AM05 gives Sr2HfSe4 (Pbam, No. 55) an orientationally averaged effective hole mass (harmonic average) of 0.464 m_e.

PBEsol gives ordered Sc0.5Al0.5N (R3m, No. 160) (external pressure of 8 GPa) (remark: doubtful) an orientationally averaged effective hole mass (harmonic average) of 2.203 m_e.

PBEsol predicts that Li4BaP2 (R-3m, No. 166) has an orientationally averaged effective hole mass (harmonic average) of 0.482 m_e, a G_VRH of 33.03 GPa, a polycrystalline Young's modulus (Hill) of 78.48 GPa, a C11 of 94.99 GPa and a C12 of 18.34 GPa.

BLYP gives ordered BeGe0.5Si0.5As2 (I-4, No. 82) an orientationally averaged effective hole mass (harmonic average) of 0.212 m_e.

SCAN gives ordered SnS0.5Te0.25Se0.25 (Pm, No. 6) an orientationally averaged effective hole mass (harmonic average) of 0.320 m_e.

PBEsol gives SrPb3Te4 (Cmmm, No. 65) (remark: doubtful) an orientationally averaged effective hole mass (harmonic average) of 0.129 m_e.

PBEsol predicts that Ba2SH2 (P-3m1, No. 164) has an orientationally averaged effective hole mass (harmonic average) of 0.651 m_e, a G_VRH of 19.96 GPa, a polycrystalline Young's modulus (Hill) of 50.78 GPa, a C11 of 62.37 GPa and a C12 of 21.99 GPa.

EV93 predicts that BaSe2S (Cc, No. 9) has an orientationally averaged effective hole mass (harmonic average) of 0.783 m_e.